{"compound": "CuBe2O3", "space_group": "P4_2/mmc, #131", "method": "PBEsol with ACBN0's U's", "calculated E_g (ACBN0) [eV]": 1.47}